hexagonal WNi4Os3 (#187) by r2SCAN meta-GGA → energy of formation 0.1 eV per atom
LiBeN (P21/c) by DFT (PBE) → density 1.94 g/cm³, cohesive energy 4.41 eV/atom